self-consistent phonons (a learned potential corrected by r2SCAN, on DFT's structure as the potential relaxed it when warm) run on CaAl2P2 [P63/mmc, no. 194] finished: SCPH phonon free energy at 300 K using a machine-learned potential corrected to r2SCAN = 14.1 meV/atom, volume at 300 K from SCPH with an r2SCAN-corrected machine-learned potential = 21.55 Å^3/atom, SCPH anharmonicity parameter σ at T = 300 K with an interatomic potential corrected to the r2SCAN level = 0.188